Q: What does transition-state theory on r²SCAN+rVV10 (no better than guessing on published processes) give for the initial uptake of MoO2Cl2 after the inhibitor 3-hexyne (100 Pa; a full layer wherever it stays) on bare Mo(110) versus hydroxylated monoclinic ZrO2(-111), with 4.5 bridging OH per nm² (precursor at 10 Pa) (remark: this method missed its lab check on sticking probabilities; first steps on ideal surfaces, not a film's selectivity; this approach missed its lab check on selectivity; uptake on Mo(110) is rough; uptake on ZrO2 is rough)?
A: The log10 of the ratio of the uptake rate on Mo(110) to that on ZrO2 at 250 °C is -3.2, the log10 of the ratio of the uptake rate on Mo(110) to that on ZrO2 at 400 °C is -3.5 and the log10 of the ratio of the uptake rate on Mo(110) to that on ZrO2 at 550 °C is -3.7.